DFT results

PBEsol+U gives the (100) surface of FeAsO4 (Pmn21) (11.6 Å film) (remark: not the ground state; doubtful: it includes the strain energy of another functional's geometry) a surface energy σ of 0.7 J m-2. HSE12s gives the (100) surface of K2NaNbO4 (I-4) (11.4 Å film) an E<sub>vac</sub> − E<sub>CBM</sub> of 1.3 eV. DFT (r2SCAN) gives P substituting for S in RbSO4F (P-1) (16.7% P) a total magnetization of the cell of 1 μB and a maximum site-projected spin moment of 0.363 μB. PBE0-1/3 gives Bi substituting for Se (Bi<sub>Se</sub>) in ordered MgSe<sub>0.25</sub>Te<sub>0.75</sub> (#160) (1 of 4 replaced) (remark: doubtful) a computed largest gap near E<sub>F</sub> of 1.936 eV. DFT (r2SCAN) gives Ga substituting for Ti in Ti2C (I41/amd) (1 in 16) an energy of substitution of 2.1 eV. DFT (r2SCAN) gives a neutral native Cu interstitial (Cu<sub>i</sub>) in CoCu<sub>3</sub>In<sub>6</sub> (#156) (pure-element reservoirs, 30-atom supercell) a defect formation enthalpy ΔH<sub>f</sub> of 1.0 eV. r²SCAN+SOC predicts that a (001)-oriented Ag<sub>2</sub>In surface (#63) (film thickness 4.8 Å) (remark: doubtful: it includes the strain energy of another functional's geometry) has a surface energy σ of 0.7 J m-2. r²SCAN+rVV10 predicts that Ir substituting for Co (Ir<sub>Co</sub>) (next to 8 Si) in MoCo<sub>3</sub>Si<sub>5</sub> (#119) (1 of 12 replaced) has a density of electronic states g(E) within roughly 0.4 eV on either side of the Fermi level of 0.264 states/eV per atom. DFT (r2SCAN) predicts that a neutral S vacancy in MgHg4STe4 (Imm2) (50-atom cell) has a mean outward NN displacement Δr around the defect of 0.074 Å and a maximum host-atom displacement of 1.964 Å. SevenNet-0 (machine-learned potential) gives ordered Sn<sub>0.75</sub>Si<sub>0.25</sub>O<sub>2</sub> (#143) (remark: doubtful: the cell and its end members may not have kept one structure) a mixing enthalpy with respect to P6322 SiO<sub>2</sub> and P6322 SnO<sub>2</sub> of 3.894 meV per atom. DFT (r2SCAN) predicts that a (110)-oriented Mg<sub>2</sub>Y<sub>3</sub>Au<sub>2</sub>AgIn surface (#38) (film thickness 5.8 Å) has a ⟨d<sub>NN</sub>⟩ of 2.833 Å, a height difference between the highest and lowest nuclei in the film of 4.869 Å and a shortest interatomic distance d<sub>min</sub> of 2.732 Å. DFT (PBEsol) gives MgAg2TiS4 (I-4) a V/N of 22 Å3/atom. DFT-LDA gives Ba<sub>2</sub>Mg<sub>6</sub>Si<sub>2</sub>Ge (#38) (remark: doubtful: it includes the strain energy of another functional's geometry) a mixing enthalpy with respect to P-62m Ba<sub>2</sub>Mg<sub>6</sub>Ge<sub>3</sub> and P-62m Ba<sub>2</sub>Mg<sub>6</sub>Si<sub>3</sub> of 0.003 meV per atom. r²SCAN+SOC predicts that Pt substituting for Cu in Mo6IrCu (Pm-3) (1 in 4) has an energy of substitution of -1.0 eV. DFT (PBEsol) predicts that a neutral As antisite on the Nb site (As<sub>Nb</sub>) (site 1 of 6) in ordered Ta<sub>0.25</sub>Nb<sub>0.75</sub>As<sub>0.25</sub>P<sub>0.75</sub> (#8) (pure-element reservoirs, 32-atom supercell) has a defect formation enthalpy ΔH<sub>f</sub> of 4.5 eV. DFT (r2SCAN) gives Ag<sub>2</sub>Sn (#139) a lattice constant a of 3.694 Å, a cell parameter along the c axis of 8.757 Å, a ρ<sub>calc</sub> of 9.293 g/cm^3, a ⟨d<sub>NN</sub>⟩ of 2.888 Å and a shortest interatomic distance d<sub>min</sub> of 2.888 Å. DFT (r2SCAN) predicts that a (010)-oriented ordered InP<sub>0.5</sub>Sb<sub>0.5</sub> surface (#8) (film thickness 10.9 Å) has a surface energy σ of 0.5 J m-2. DFT (PBEsol) predicts that Ni<sub>3</sub>Te<sub>2</sub>Se<sub>4</sub> (#12) has a density of electronic states g(E) within roughly 0.2 eV on either side of the Fermi level of 0.545 states/eV per atom. hybrid DFT (HSE06) predicts that a (110)-oriented MgRuCoSi surface (#216) (film thickness 12.3 Å) has a work function Φ of 4.1 eV. DFT (PBEsol) gives a neutral Ni vacancy in NiAgAl3 (R3m) (35-atom cell) a density of electronic states g(E) within roughly 0.4 eV on either side of the Fermi level of 0.499 states/eV per atom. DFT (r2SCAN) predicts that a neutral N interstitial in Mg14SiSb (P-6m2) (32-atom cell) has a maximum host-atom displacement of 0.166 Å. GW (G0W0@r²SCAN) predicts that a (001)-oriented W<sub>2</sub>RuSe<sub>4</sub> surface (#2) (film thickness 13.4 Å) has a computed E<sub>g</sub>^dir of 1.225 eV. HISS gives a neutral Mg antisite on the Sr site (Mg<sub>Sr</sub>) in SrMg<sub>2</sub>Ag<sub>2</sub>Sn<sub>2</sub> (#166) (supercell size: 28 atoms) a density of electronic states g(E) within roughly 0.4 eV on either side of the Fermi level of 0.209 states/eV per atom. r²SCAN0 gives Sn substituting for Ge in Mg2Ge2PAs3 (C2) (1 in 8) a computed largest gap near E<sub>F</sub> of 2.633 eV and a computed highest occupied to lowest unoccupied eigenvalue gap of 2.633 eV. DFT (r2SCAN) predicts that Bi substituting for Ge (Bi<sub>Ge</sub>) (next to 4 Ge, 1 Nb, 5 Si and 4 Ti) in Ti<sub>3</sub>NbGe<sub>5</sub>Si<sub>3</sub> (#3) (1 of 15 replaced) has a density of electronic states g(E) within roughly 0.4 eV on either side of the Fermi level of 0.313 states/eV per atom. DFT (PBEsol) predicts that a (11-20)-oriented BaRhCu<sub>2</sub> surface (#160) (film thickness 8.6 Å) has a work function Φ of 3.2 eV. hybrid DFT (HSE06) predicts that the (100) surface of CsNa2CuS2 (I4/mmm) (4.9 Å film) has a computed bandgap energy of 2.4 eV. rVV10 gives Ti2ZrMoSe6S2 (C2) a magnetic moment of 0.2 μ_B/atom. DFT (r2SCAN) gives Fe substituting for Co (Fe<sub>Co</sub>) in Co<sub>2</sub>Pd<sub>9</sub>Au (#123) (1 of 8 replaced) (remark: doubtful: it includes the strain energy of another functional's geometry) an energy of substitution of -0.7 eV. DFT (PBEsol) predicts that ordered ZrNi<sub>2</sub>In<sub>0.5</sub>Ga<sub>0.5</sub> (#164) has a V/N of 15 Å3/atom. N12-SX predicts that a (010)-oriented CaLaAgSe<sub>3</sub> surface (#11) (film thickness 8.3 Å) has a computed E<sub>g</sub>^dir of 3.051 eV. DFT (r2SCAN) predicts that N substituting for C in TiTaAlC (P-6m2) (1 in 8) has an energy of substitution of -1.2 eV.